Within DFT-r2SCAN, LiAgCaPbBr6 (R3) is found to have an energy of formation of -1.54 eV/atom. Within PET-OMat-S (machine-learned potential), Mg2Cd2S3Se (R3m) is found to have an energy of formation of -1.00 eV/atom. Within SCAN+rVV10, zircon-type scandium vanadate is found to have an energy of formation of -3.25 eV/atom. Within DFT-r2SCAN, Au1 Cu2 Zn1 (I4/mmm, #139) is found to have an energy of formation of -0.12 eV/atom. Ga4AlInN2As4 (P1) was studied in DFT-PBEsol, where its energy of formation equals -0.23 eV/atom. Within DFT (LDA), Ga2 S1 Si1 (I-42d, #122) (remark: doubtful: it includes the strain energy of another functional's geometry) is found to have an energy of formation of -0.30 eV/atom. Mo1 S2 Se2 Sn1 (P-6m2, #187) was studied in SCAN+rVV10, where its energy of formation equals -0.40 eV/atom. Ca1 Pt2 Ti1 Zr1 (I-4m2, #119) was studied in SCAN+rVV10, where its energy of formation equals -1.03 eV/atom. Cl2 Fe2 O1 S2 Sr2 (I4/mmm, #139) was studied in DFT-HSE06, where its energy of formation equals -1.77 eV/atom. Within DFT-PBEsol, SnO2 (Ibam) is found to have an energy of formation of -1.41 eV/atom. Experiment gives SnO2 (P42/mnm) a formation enthalpy of -577.6 kJ/mol, or -1.995 eV/atom (298 K). Cd1 Cu2 Ge1 Se3 Te1 (Cm, #8) was studied in optB86b-vdW (remark: doubtful: it includes the strain energy of another functional's geometry), where its energy of formation equals -0.25 eV/atom. In1 Rh3 (I4/mmm, #139) was studied in rev-vdW-DF2, where its energy of formation equals -0.12 eV/atom. O4 Sn1 Zr1 (P2_12_12_1, #19) was studied in DFT-PBEsol, where its energy of formation equals -2.55 eV/atom. Cd1 Pb4 Te5 (R-3m, #166) was studied in DFT (LDA), where its energy of formation equals -0.35 eV/atom. As2 Ca1 Cr2 (P-3m1, #164) was studied in DFT-HSE06 (remark: not the ground state), where its energy of formation equals -0.68 eV/atom. Within SevenNet-l3i5 (machine-learned potential), Fe2Co3Ge (P-3m1) is found to have an energy of formation of -0.19 eV/atom.